Calculated properties

HSE12 gives InMnI3 (space group C2/m, monoclinic) (remark: not the ground state) a calculated band gap of 3.21 eV. HSE06 gives Ni2AgCu5 (space group Pmm2, orthorhombic) a calculated band gap of 0.00 eV. r²SCAN gives the (100) TiTa2Ge2 surface (space group P4/mbm, tetragonal) (13.4 Å thick) a calculated band gap of 0.00 eV. PBEsol+DMFT predicts that the (001) Mn2Ge surface (space group I4/mmm, tetragonal) (18.4 Å thick) has a calculated band gap of 0.00 eV. PBEsol gives the (110) CrMnAl2 surface (space group P4mm, tetragonal) (8.2 Å thick) a calculated band gap of 0.00 eV. HSEsol gives the (010) Ge3SSeTe surface (space group Cm, monoclinic) (7.9 Å thick) a calculated band gap of 1.15 eV. When bulk Zr3Sn (A15, Pm-3n) is measured, the band gap is 0 eV (a metal, no gap). HSE06 gives the (111) surface of Zr3Sn (space group Pm-3m) (15.3 Å film) a calculated band gap of 0.00 eV. BEEF-vdW gives Ti2NbAl3 (space group P-3m1, trigonal) a calculated band gap of 0.00 eV.